Computed values

[PBEsol on HSE06 geometries] corundum (Al2O3), lanthanum substitutional on aluminum neighboring an oxygen vacancy, charge -1, spin 1/2, about C1 symmetry, nucleus: Al with 5 O at 1.82 to 2.06 Å, 2.76 Å from the atom with the most spin: ²⁷Al quadrupolar coupling constant = -10.3 MHz, atomic spin population (Voronoi partitioning) = 0.273 electrons
[optB88-vdW on rev-vdW-DF2 geometries] bare RuAl(110), ordered monolayer of the phosphonic acid C11H25O4P (R-PO(OH)2 → RPO3H* + ½ H2, R = 11-hydroxyundecyl) (remark: this kind of calculation missed its lab check; r2SCAN+rVV10's magnetism here may be an artefact): grafting density σ with the lower energy per molecule (tested at 3.19 and 3.99) = 3.19 molecules/nm²
[HSE06] interstitial Si near the interface of SiO2 on Si3N4, 2.3 Å into the amorphous Si3N4 from interface 1, bonded to 2 N at charge +2, bonded to 1 N + 3 Si at charge -2 (remark: one site in one model; includes a wider rearrangement of the stack; this method missed its lab check; includes rebonding): vertical trap level ET − EV(a-Si3N4) for charge -1 → 0 = 1.86 eV, reorganisation energy released in charge state 0 after vertical charge transition from -1 = 1.17 eV, ΔQ between the relaxed geometries of charge states 0 and -1 = 9.0 amu^½ Å
[LAK on r2SCAN geometries] amorphous-phase Ga2O3, Ga atom (bonded to 4 O; 3.20 Å from the defect) at an O vacancy holding one H (charge -1; as H on metal; the missing O was bonded to 3 Ga; nearest metals Ga at 1.4 Å, Ga at 1.7 Å, Ga at 2.1 Å, Ga at 3.1 Å and Ga at 3.5 Å) (remark: such values missed their lab check; a learned potential made the glass; metals trap two of the electrons): C_Q(⁷¹Ga) = -19.2 MHz
[RPBE] 5-atom Fe cluster on TiN(111) terminated by a complete NH layer at the positions of the next N layer, unreacted with the surface (remark: the same calculation in r2SCAN+rVV10 missed its lab check; rests on an intact structure that is metastable against reacting with the surface; its magnetic state differs between methods; an idealized termination; the flat form isn't level): ΔE(upright or heaped − flat-lying) = -2.74 eV
[r2SCAN] Hf1 N1 [Fm-3m, cubic], freestanding NW (wire axis ∥ [100], D = 0.62 nm), 12-atom Hf6N6 repeat unit: fraction of bulk bonds broken in the ideal cut (bond cutoff 2.7 Å) = 28 %, undercoordinated atom fraction (as cut, before relaxation) = 100 %
[HSE06] α-quartz SiO2 [P3221, trigonal], carbon substitutional on oxygen neighboring a copper interstitial, total magnetic moment 2 μB for q = +1 and 1 μB for q = 0 (remark: the spin is unsure): E(+1/0) - E_VBM = 3.15 eV, E_CBM - E(+1/0) = 4.68 eV
[r2SCAN+rVV10] (-111) facet of monoclinic HfO2 hydroxylated to 2.3 terminal and 2.3 bridging OH sites per nm², band of the antisymmetric Mo-C stretch of C bonded to Mo and O (the lower in wavenumber of 2 such; 2 modes per cell) at the reacting site after the step Mo(CO)6 → Mo(CO)5* + CO, lateral cell size 1.3 nm² (remark: not checked against measurements; the product may have lower forms): IIR per cell (E ⊥ surface) = 2.1 km/mol
[HISS] a Ge vacancy near the interface of Al2O3 on Ge(001), 3.3 Å into the Ge from interface 1, the upper (001) face of Ge against Al2O3, at a site bonded to 4 Ge, Fermi level at the VBM of Ge, against Ge (remark: one site in one model; includes a wider rearrangement of the stack; its rebonding leaves an atom further out short of a bond; not converged with the cell's size; not checked against measurements): formation energy (q = 0) = 2.29 eV
[PBE0-D3(BJ)//ωB97X-D3(BJ)] gas-phase ion-pair formation e⁻ + Sc(iPr)Cl2 → Sc(iPr)Cl⁺ + Cl⁻ + e⁻ (remark: not checked against measurements): thermochemical onset at 0 K = 7.57 eV
[RPBE] single O adatom on bare CoSi2(111), ending in a Si-Co-Si trilayer (remark: the same calculation in r2SCAN+rVV10 missed its lab check on barriers): lowest-barrier direction's hop activation energy = 0.487 eV
[PBE0-D3(BJ)//ωB97X-D3(BJ)] intermediate of the gas-phase ligand exchange Rh(hfac)(CO)2 + Si2H6 → RhH(CO)2 + CF3C(O)CHC(CF3)OSiH2SiH3, singlet, whose only reacting bonds are the old Rh-O and the new Rh-H; hfac: hexafluoroacetylacetonate (remark: not checked against measurements): ΔH(298 K) relative to separated reactants = -11.3 kJ mol⁻¹
[RPBE//rev-vdW-DF2] WOF4* → WF4* + O* on Si-terminated tetragonal WSi2(112) with 14.5 preadsorbed Si atoms/nm², simulation cell of 1.24 nm² in the surface plane (remark: an adsorbed state may be short-lived; the search may have missed a lower arrangement of the layer; only an estimate, as no saddle converged): forward barrier Ea,fwd, referenced to the adsorbed reactant = 1.00 eV
[RPBE//rev-vdW-DF2] dissociation of adsorbed Si3H8 into adsorbed SiH3SiHSiH3 and adsorbed H on Ni-terminated δ-Ni2Si(100), axes ordered b < a < c, at a PF3 precoverage of 2.9 nm⁻², simulation cell of 1.05 nm² in the surface plane (remark: the layer rearranges into a higher form than its reference, and a lower one may exist; an adsorbate has partly split): activation energy of the reverse reaction from the separately adsorbed products = 0.41 eV
[DD-PBE0 on HSE06 geometries] 4H-SiC, magnesium substitutional on silicon neighboring a titanium substitutional on silicon, 4H polytype, charge 0, spin 1, on the quasi-cubic site of Si and the quasi-cubic site of Si, about C1 symmetry, nucleus: Si with 4 C at 1.84 to 1.88 Å, 3.78 Å from the atom with the most spin (remark: the ground state is unsure; the isotropic part lacks core polarization): isotropic part of the ²⁹Si hyperfine tensor = 12.4 MHz, axial component b of the ²⁹Si hyperfine tensor (A∥ = a + 2b) = 0.24 MHz
[ωB97M-V/SMD//B3LYP-D4 with 12 explicit outer waters] reaction [Ta(C2O4)(OH)4]⁻ + C2H2O4 ⇌ [Ta(C2O4)2(OH)2(H2O)]⁻ + H2O in aqueous solution, ligand, in any protonation state: oxalate (remark: not checked against measurements, and ωB97M-V/SMD's mean absolute error on binding constants is 2.5 log units): log K value for the reaction at 25 °C = 4.8, ΔG° of reaction at 25 °C = -27.1 kJ mol⁻¹
[ωB97M-V/SMD//B3LYP-D4] the aqueous cleavage of the B-O bond of BF2-OSi(OH)3 (a cluster model of borosilicate glass) by HF with HCl, 3 further explicit waters, etchant at 1 mol/L, its parts already together, associative path (remark: this method missed its lab check): Gibbs free energy of association of the separated reactants into the reactant complex at 25 °C = 15.7 kJ mol⁻¹, free energy of intermediate 1 (adduct) at 25 °C with respect to the separated reactants = -34.0 kJ mol⁻¹, G_rel of intermediate 2 (adduct, 25 °C, reference: reactants at infinite separation) = -26.5 kJ mol⁻¹, ΔG of the product complex vs. separated reactants (25 °C) = -32.0 kJ mol⁻¹
[RPBE//rev-vdW-DF2] Al(CH2CHCH2)(CH3)* → Al(CH2CHCH2)* + CH3* on Al-terminated Ni2Al3(10-11) (remark: the barrier may be too low, as DFT didn't follow the whole path): forward barrier Ea,fwd, referenced to the adsorbed reactant = 0.73 eV
[LAK ΔSCF on r2SCAN geometries] monoclinic HfO2(001) between Ti3AlC(001) electrodes, O atom (bonded to 4 Hf at 2.11 to 2.37 Å; 3.7 Å from the defect's centre; 4.3 Å into the monoclinic HfO2(001) from the electrode's outer plane) at H on O's site (1.6 Å into the monoclinic HfO2(001) from the electrode's outer plane) in a stack (remark: atoms' shifts narrowly missed their lab check; one small model of the interface; the stack's own moments are left out; the shift's zero is unsure by a few tenths of an eV): O 1s XPS chemical shift relative to the average binding energy 3–5.5 Å from the metal electrode in defect-free monoclinic HfO2(001) = -0.06 eV
[LAK on r2SCAN geometries] amorphous InGaZnO_x (In/Ga/Zn molar ratio 3/1/1), In atom (bonded to 5 O; 3.69 Å from the defect) at an O vacancy holding one H (charge -1; as H on metal; the missing O was bonded to 2 In and 2 Zn; nearest metals Zn at 1.9 Å, In at 2.2 Å, In at 2.3 Å, Zn at 2.3 Å and Zn at 3.0 Å) (remark: such values missed their lab check, which had only other elements; a learned potential made the glass; it may ionize in a larger cell; metals trap two of the electrons, and in HSE06 such forms are almost never as stable as charge +1): ¹¹⁵In C_Q = 146 MHz
[DD-RSH-CAM] ZrSiO4 [I41/amd], W on Si's site (remark: spin-orbit coupling matters here, and is left out; less sure for a partly filled d or f shell): E(+2/+1) - E_VBM = 4.29 eV, E_CBM - E(+2/+1) = 3.71 eV, E(+1/0) - E_VBM = 5.13 eV, E_CBM - E(+1/0) = 2.87 eV, E(0/-1) - E_VBM = 6.30 eV, E_CBM - E(0/-1) = 1.69 eV
[HSE06 on r2SCAN+rVV10 geometries] polar orthorhombic HfO2 (space group 29) with cation-site Be at 3.12% and compensating O vacancies on 1.56% of the O sublattice, 0% biaxial strain relative to the polar phase's (001) plane, lowest-energy orientation for this phase, one Hf31BeO63 SQS cell (remark: not checked against measurements): energy relative to the polar orthorhombic Pca2_1 film = 0.0 meV per formula unit
[HSE06] rhombohedral Bi2Te3, ruthenium interstitial (remark: a lower state may be missing; spin-orbit coupling matters here, and is left out; less sure for a partly filled d or f shell; a charge may not be stable; this method missed its lab check): E(+2/+1) - E_VBM = 0.60 eV, E_CBM - E(+2/+1) = 0.27 eV, E(+1/0) - E_VBM = 0.73 eV, E_CBM - E(+1/0) = 0.13 eV, E(0/-2) - E_VBM = 0.81 eV, E_CBM - E(0/-2) = 0.06 eV
[harmonic transition-state theory on r2SCAN+rVV10//rev-vdW-DF2] SiHCl3* scission to SiCl3* + H* on Si-terminated RhSi (011) (MnP structure type, axis convention b < a < c) precovered by 20.2 Rh nm⁻², simulation cell of 1.58 nm² in the surface plane (remark: the same calculation in rev-vdW-DF2 missed its lab check on clean surfaces' barriers; an adsorbed state may be short-lived; it may split as it lands; the path may rise further; only an estimate, as no saddle converged; may be too fast, as any rise to the separated fragments isn't counted; further bonds break past the saddle): base-10 logarithm of the forward reaction rate constant in s⁻¹ at 200 °C = 10.5, base-10 logarithm of the forward reaction rate constant in s⁻¹ at 300 °C = 10.9, base-10 logarithm of the forward reaction rate constant in s⁻¹ at 400 °C = 11.1
[r2SCAN] near-interface Si dangling bond with three C neighbours in SiO2 on the polar 4H-SiC surfaces, 0.8 Å into the 4H-SiC from interface 1, the Si face, (0001), of 4H-SiC against SiO2, total charge 0, reaction: Si-F + H2O → Si-OH + HF (remark: one path at one site in one model; not checked against measurements): ΔE‡ (forward) = 2.65 eV, reverse activation energy = 2.22 eV, energy of the final state relative to the initial state = 0.43 eV
[LAK on r2SCAN geometries] amorphous InGaZnO_x (In/Ga/Zn molar ratio 2/1/3), In atom (bonded to 6 O; to 5 O without the defect; 3.84 Å from the defect) at an O vacancy holding two H (charge +2; as one H on metal and a hydroxyl; the missing O was bonded to 2 In and 2 Zn; nearest metals In at 2.1 Å, In at 2.2 Å, Zn at 2.6 Å, Zn at 3.1 Å and Zn at 3.2 Å) (remark: such values missed their lab check, which had only other elements; a learned potential made the glass): ¹¹⁵In C_Q = 89 MHz
[r2SCAN+rVV10] Cl-covered Si0.5Ge0.5(100) surface (2×1, 1 Cl on each dimer atom), etch step (*Ge)GeCl3 + HCl(g) → *GeH + GeCl4(g) (HCl breaking the last Ge-Ge back bond; once the site has reacted with 2 Cl2), cleaving the 2.57 Å bond of the Ge initially bound to Cl (2.17, 2.17, 2.18 Å) and a second Ge (2.57 Å), 1.22 nm² slab cell (remark: includes the strain of a crowded layer; one random arrangement of the alloy): ZPE correction to the activation energy from the adsorbed state = -0.05 eV, zero-point energy correction to the TS energy with respect to the isolated reactants = -0.03 eV, zero-point vibrational energy (ZPVE) correction to the pre-reaction adsorption energy = 0.02 eV
[rev-vdW-DF2] H–Si(100)(2×1) with one Si–H bond per dimer atom, band of the O-C stretch of CH3 bonded to O (mixed with the Si-O stretch of O bonded to C and Si; 2 modes per cell) at the reacting site after the step Si-H* + SiPh(OMe)3 → Si-SiPh(OMe)2* + MeOH, lateral cell size 1.2 nm² (remark: not checked against measurements; the product may have lower forms): IIR per cell (E ⊥ surface) = 31 km/mol
[DD-r2SCAN] Ga1 P1, magnesium substitutional on gallium neighboring a nitrogen substitutional on phosphorus, most stable geometry for each charge state (remark: not checked against measurements): lowest principal value of the defect elastic dipole, q = -1, Fermi energy at the valence-band maximum (expansion positive) = -9.9 eV, intermediate principal component of the defect elastic dipole in charge state -1, Fermi energy at the valence-band maximum, positive for a defect that expands the host = -9.9 eV, largest elastic dipole eigenvalue at charge -1, Fermi energy at the valence-band maximum (positive if the lattice expands) = -7.2 eV
[RPBE//rev-vdW-DF2] adlayer of cod on Al/Cu-terminated η2-CuAl(001) (axes b < c < a), 1.23 nm² cell, cod: 1,5-cyclooctadiene (remark: not checked against measurements): average adsorption energy per adsorbate at a coverage of 0.8 nm⁻² (negative if bound) = -0.27 eV, average adsorption energy per adsorbate at a coverage of 1.6 nm⁻² (negative if bound) = -0.14 eV, average adsorption energy per adsorbate at a coverage of 2.4 nm⁻² (negative if bound) = -0.02 eV
[CCSD(T)//ωB97X-D3(BJ)] GeCl2(NH2)2 + NH3 → GeCl(NH2)3 + HCl (gas-phase protonolysis) (remark: the same calculation in ωB97M-V missed its lab check on activation energies; the saddle lies below the separated products; its basis overbinds saddles with such heavy atoms, so the barrier is probably too low): Δ‡H at 298 K (singlet PES, referenced to separated reactants) = 20.0 kJ mol⁻¹
[PBEsol ΔSCF on HSE06 geometries] SiO2 on Si(001), Si atom (bonded to 1 O at 1.69 Å and 3 Si at 2.35 to 2.36 Å; 1.8 Å from the defect's centre; 0.7 Å into the Si from the interface) at a regular Si-Si bond with added H (charge -1; 0.3 Å into the amorphous SiO2 from the interface) in a stack (remark: atoms' shifts narrowly missed their lab check; one small model of the interface; the passivant doesn't stay bonded at the defect; the frozen core made Si's shifts 12% too large in test molecules): Si 2p CLS vs. the average BE inside defect-free Si = 0.55 eV, initial-state Si 2p CLS vs. the mean line of the defect-free Si interior = 0.13 eV, Si 2p final-state shift, referenced to the mean peak position in the interior of the pristine Si = 0.42 eV